HSE12s predicts that K₄InBr₂Cl₃ (space group C2/m, #12) (remark: doubtful: it includes the strain energy of another functional's geometry) has a ΔH_mix relative to K₄InBr₅ (I4/m) and K₄InCl₅ (I4/m) of 5.938 meV atom⁻¹.